First-principles data

Task: estimate the r2SCAN+rVV10 result for a loss peak (mostly the Ge-H stretch of GeH bonded to three Ge) in the infrared difference spectrum (after less before, reacting groups only, field normal to the surface, 20 cm-1 line width) of the step SiH2Cl2(g) → SiHCl2* + H* (at two bonded surface atoms (bare Ge and bare Ge)) on otherwise H-covered Ge(110) (1.4 nm² cell) (remark: not checked against measurements; this method's intensities are noisy on Si and Ge, and weak ones by twofold or more; the product may have lower forms).
Answer: equivalent single-line IR intensity of the bleach (peak-height basis, per cell) 12 km/mol

Task: estimate the r2SCAN+rVV10 result for a loss peak (mostly the O-H stretch of OH bonded to Si; the lower in wavenumber of 2 such) in the infrared difference spectrum (after less before, reacting groups only, field normal to the surface, 20 cm-1 line width) of the step O-SiH2I* + H2O → O-SiH2(OH)* + HI (earlier: SiH2I2 binds at O-H and loses I as HI) on α-cristobalite SiO2(101) with a single-silanol density of 4.9 nm⁻² (cell area 1.6 nm²) (remark: not checked against measurements; the product may have lower forms).
Answer: equivalent single-line IR intensity of the bleach (peak-height basis, per cell) 130 km/mol

Task: estimate the r2SCAN+rVV10 result for a loss peak (mostly the scissor of NH2 bonded to Si) in the infrared difference spectrum (after less before, reacting groups only, field normal to the surface, 20 cm-1 line width) of the step N-H* + SiMe3(NMe2) → N-SiMe3* + HNMe2 on Si(100)-2×1 saturated with one NH2 and one H per dimer (NH2 groups aligned on one side of the row) (cell area 1.2 nm²) (remark: not checked against measurements; this method's intensities are noisy on Si and Ge, and weak ones by twofold or more; the product may have lower forms).
Answer: equivalent single-line IR intensity of the bleach (peak-height basis, per cell) 32 km/mol

Q: What does r2SCAN+rVV10 give for a loss peak (mostly the N-H stretch of weakly hydrogen-bonded NH bonded to two Si) in the infrared difference spectrum (after less before, reacting groups only, field normal to the surface, 20 cm-1 line width) of the step N-H* + SiMe2(NMe2)2 → N-SiMe(NMe2)2* + CH4 on β-Si3N4(0001) with 6.0 NH2/nm² and 6.0 NH/nm² (cell area 1.5 nm²) (remark: not checked against measurements; the product may have lower forms)?
A: The equivalent single-line IR intensity of the bleach (peak-height basis, per cell) is 11 km/mol.